First-principles data

compound & theory & closest W-W approach [angstrom] \\
\hline
Σ11 (441)/(-2-25)[1-10] asymmetric tilt grain boundary in bcc W & r2SCAN & 2.45 \\